Simulation summary

Crystal, System, Functional, Remark, Passivation reaction energy (negative if exothermic) exchanging atoms with H2 molecules (Fermi level at mid-gap of β-Ga2O3) [eV]
O vacancy with added H near the interface of amorphous Al2O3 on β-Ga2O3(-201), 1.1 Å into the β-Ga2O3 from interface 1, HSE06, one site in one model; the passivant doesn't stay bonded at the defect; its depth differs with its charge; not checked against measurements, -1.10